DFT (LDA) gives Zr4Fe2As3 in Amm2 an electronic DOS in a window of about ±0.4 eV centered on the Fermi energy of 0.811 states/eV per atom, a spin polarisation in the vicinity of the Fermi level of -30.73 % and a maximum site-projected spin moment of 1.599 μB. hybrid DFT (HSE06) predicts that a N_O center (site 2 of 2) in Ba1 Na1 O6 Ta2 in C2/m, #12 (1 of 18 replaced) has a ΔE_sub of 2.56 eV.